DFT results

Q: What does r2SCAN+rVV10 with HSE06 band edges give for substitutional vanadium on the Sn site in ordered MgSn$_{0.5}$Si$_{0.5}$As$_{2}$ (space group I$\bar{4}$)?
A: The PL band width W(300 K) for electron capture by the 0 state is 0.24 eV.

Task: estimate the r²SCAN result for a neutral Ga-site vacancy (V$_\text{Ga}$) in Ga$_{3}$Y$_{5}$ (space group C2/m) (site 8j at 0.2 0.3 0.79, Ga-rich).
Answer: unrelaxed formation energy E$_{f}$ 2.44 eV and change in total magnetic moment -0.9 μ_B

Q: What does r²SCAN give for the (010) Al$_{3}$Zr$_{2}$ surface (space group Fdd2) (a half layer of Al termination above Zr)?
A: The direction-averaged surface stress (tensile positive) is 1.7 N/m.

Q: What does r2SCAN+rVV10 with HSE06 band edges give for substitutional Mg on the Cu site (Mg$_\text{Cu}$) in Cu$_{2}$BaGeSe$_{4}$ (space group P3$_{1}$21) (in the growth that favours it most) (remark: further charges may be stable)?
A: The defect formation energy ΔH$_{D}$,q (q = +1, E$_{F}$ = E$_{V}$) is 0.01 eV.

Q: What does HSE06 give for the (11$\bar{1}$) monoclinic copper germanium sulphide surface (space group Cc) (CuGe termination above 2 S and CuGe, from the bulk band edges)?
A: The valence band maximum below the vacuum level is 5.16 eV.

Task: estimate the r2SCAN+rVV10 result for a statistically disordered mixed crystal of CdSi$_{0.875}$Ge$_{0.125}$As$_{2}$ (space group I$\bar{4}$2d).
Answer: alloy formation energy relative to the end members 0.4 meV per atom, regular-solution interaction parameter 0.015 eV per shared site, calculated density 5.16 g/cc and excess volume relative to Vegard's law 0.0 %

Task: estimate the r²SCAN result for the (01$\bar{1}$2) SrAl$_{2}$O$_{7}$B$_{2}$ surface (space group R$\bar{3}$c) (a half layer of O termination above a half layer of Sr, a half layer of O and B, from the bulk band edges).
Answer: valence band maximum below the vacuum level 7.41 eV

Q: What does r2SCAN with HSE06 band edges give for a zinc dopant on an indium site in InSeO4H (space group P-1) (2i site at (0.31, 0.69, 0.49)) (remark: further charges may be stable)?
A: The zero-phonon line for electron capture in charge state 0 is 3.54 eV, the E$_{rel}$ (e⁻ capture at q = 0) is 1.27 eV, the mean phonon energy ħω for electron capture at q = 0 is 90 meV, the classical electron capture barrier ΔE$_{b}$ (initial charge 0) is 1.01 eV, the peak photon energy emitted if electron capture by the 0 charge state is radiative is 2.26 eV and the PL band width W(300 K) for electron capture by the 0 state is 0.82 eV.

Q: What does r²SCAN give for the (10$\bar{1}$) TaSrF$_{7}$ surface (space group P2$_{1}$/m) (F termination above 2 F, F, Ta, Sr and 2 F)?
A: The displacement of surface fluorine atoms away from the middle of the slab is -0.01 Å.

Q: What does r2SCAN with HSE06 band edges give for a vanadium-site vacancy (v$_\text{V}$) in V$_{3}$AlO$_{9}$ (space group C2/c) (site 8f at 0.12 0.1 0.18) (remark: further charges may be stable)?
A: The ε(−2/−3) − E$_{v}$ is 3.63 eV and the E$_{c}$ − ε(−2/−3) is 0.27 eV.

Task: estimate the HSE06 result for PdIBr4 (space group P-1).
Answer: calculated 1L band gap 1.34 eV

Task: estimate the r2SCAN with HSE06 band edges result for a vanadium interstitial in zircon lutetium vanadate.
Answer: ε(+2/+1) − E$_{v}$ 3.33 eV and E$_{c}$ − ε(+2/+1) 1.14 eV

Task: estimate the r2SCAN with HSE06 band edges result for an O-site vacancy (V$_\text{O}$) in SrBa$_{2}$SeO$_{6}$ (space group Fm$\bar{3}$m) (remark: further charges may be stable).
Answer: PL band width W(300 K) for hole capture by the 0 state 0.71 eV

Q: What does r2SCAN with HSE06 band edges give for an O-site vacancy (V$_\text{O}$) in ZnMg$_{5}$O$_{6}$ (space group C2/m) (site 8j at 0.25 0.17 0.25, in the growth that favours it most) (remark: further charges may be stable)?
A: The defect formation energy ΔH$_{D}$,q (q = +2, E$_{F}$ = E$_{V}$) is -2.48 eV, the defect formation energy ΔH$_{D}$,q (q = +1, E$_{F}$ = E$_{V}$) is 0.05 eV and the defect formation energy ΔH$_{D}$,q (q = 0, E$_{F}$ = E$_{V}$) is 3.27 eV.

Task: estimate the r²SCAN result for the (100) CuLaBaO$_{3}$ surface (space group Cmcm) (CuLaBaO3 termination above CuLaBaO3).
Answer: calculated E$_{gap}$ at the surface 1.40 eV

Task: estimate the r²SCAN result for the (100) surface of CoPt (space group Pmma) (ending in CoPt over CoPt).
Answer: displacement of surface cobalt atoms away from the middle of the slab -0.08 Å and displacement of surface platinum atoms away from the middle of the slab 0.02 Å

Task: estimate the r2SCAN+rVV10 with HSE06 band edges result for substitutional Cl on the Se site (Cl$_\text{Se}$) in Ba$_{2}$TeSe$_{2}$ (space group I4/mmm) (in the growth that favours it most).
Answer: formation energy for E$_{F}$ in the middle of the band gap 0.99 eV

Q: What does r2SCAN+rVV10 give for the (116) Ca$_{2}$Sr$_{2}$As$_{2}$O surface (space group I4/mmm) (a half layer of Sr$_{2}$O termination above As)?
A: The offset of occupied surface levels above the VB edge is 0.10 eV and the direction-averaged surface stress (tensile positive) is 0.1 N/m.

Q: What does r²SCAN give for H$_\text{i}$ diffusion in polar orthorhombic hafnium dioxide (-1 charge state) (remark: this method missed its lab check)?
A: The [1 0 0] migration barrier is 0.77 eV.

Q: What does HSE06 give for a Si interstitial next to a substitutional Zn atom (Si$_\text{i}$–Zn$_\text{Si}$) in diamond cubic elemental silicon (remark: Zn_Si–Si_i(+2) has rearranged away from the named sites)?
A: The E$_{bind}$ (positive if bound) for (Zn$_\text{Si}$-Si$_\text{i}$)$^{+2}$ from Zn$_\text{Si}^{0}$ + Si$_\text{i}^{+2}$ is 3.63 eV.

Q: What does HSE06 give for substitutional Hf on the La site (Hf$_\text{La}$) in LaPS$_{4}$ (space group I4$_{1}$/acd) (site 8a at 0 0.25 0.38) (remark: further charges may be stable)?
A: The ε(+1/−1) − E$_{v}$ is 2.62 eV and the E$_{c}$ − ε(+1/−1) is 0.91 eV.

Task: estimate the r²SCAN result for substitutional C on the Si site next to substitutional Al on the Si site (C$_\text{Si}$–Al$_\text{Si}$) in β-trisilicon tetranitride (space group P6$_{3}$/m).
Answer: E$_{bind}$ (positive if bound) for (Al$_\text{Si}$-C$_\text{Si}$)$^{0}$ from Al$_\text{Si}^{0}$ + C$_\text{Si}^{0}$ 0.87 eV, E$_{bind}$ (positive if bound) for (Al$_\text{Si}$-C$_\text{Si}$)$^{-1}$ from Al$_\text{Si}^{-1}$ + C$_\text{Si}^{0}$ 0.17 eV, E$_{bind}$ (positive if bound) for (Al$_\text{Si}$-C$_\text{Si}$)$^{-2}$ from Al$_\text{Si}^{-1}$ + C$_\text{Si}^{-1}$ -0.14 eV and E$_{bind}$ (positive if bound) for (Al$_\text{Si}$-C$_\text{Si}$)$^{-3}$ from Al$_\text{Si}^{-1}$ + C$_\text{Si}^{-2}$ -0.61 eV

Q: What does r2SCAN+rVV10 give for the (001) CaB$_{2}$O(OH)$_{6}$·2H$_{2}$O surface (space group P$\bar{1}$) (H termination above H, O (out of OH), H, H (out of OH) and O, from the bulk band edges)?
A: The E$_{vac}$ − E$_{CBM}$ is 0.66 eV.

Q: What does r²SCAN give for the (401) MoSb$_{2}$S surface (space group C2/m) (SbS termination above Mo)?
A: The direction-averaged surface stress (tensile positive) is 0.7 N/m.